At the HSE06@PBE level, the (0001) surface of hexagonal Na3Sb (P63/mmc) (14.3 Å film) shows an ionization potential of 3.1 eV. In the lab, Na3Sb (P63/mmc) shows an ionisation energy of 3.1 eV (film, effective photoemission threshold of photocathode).
At the PBE+D3(BJ) level, the (0001) surface plane of hexagonal lanthanum(III) oxide (P-3m1, #164) (t_film = 12.4 Å) shows an ionization potential of 5.6 eV.